First-principles data

formula  system  method  remark  result
hydroxylated α-Al2O3(0001), with 15.3 bridging OH per nm²  reaction O-AlMe(OiPr)* + H2O → O-Al(OH)(OiPr)* + CH4 (co-reactant's ligand exchange; following O-H* + AlMe2(OiPr) → O-AlMe(OiPr)* + CH4; the grafted Al is bonded to one O and one OH of the surface), 1.37 nm² cell  transition-state theory on rev-vdW-DF2//r2SCAN+rVV10  r2SCAN+rVV10 missed its lab check on barriers  base-10 logarithm of the rate constant (s⁻¹) at 300 °C, with the adsorbed state as the initial state 6.4; base-10 logarithm of the rate constant (s⁻¹) at 400 °C, with the adsorbed state as the initial state 7.3
amorphous InGaZnO4 quenched at 270 K/ps  Ga atom (bonded to 5 O; to 4 O without the defect; 2.51 Å from the defect) at interstitial H (charge -1; as a hydroxyl; nearest metals Zn at 2.1 Å, Ga at 2.3 Å, Ga at 2.5 Å, In at 2.9 Å and In at 3.2 Å)  r²SCAN  not checked against measurements; a learned potential made the glass; metals trap two of the electrons, and in HSE06 such forms are almost never as stable as charge +1; includes a lasting rearrangement of the glass; without the cell's charged background, about 0.2 eV higher per unit of positive charge; with the core hole its sign may differ  initial-state Ga 1s core-level shift (CLS) from the mean Ga binding energy in the defect-free film -0.27 eV; Ga 1s binding energy shift without final-state effects, relative to the same atom in the absence of the defect -0.30 eV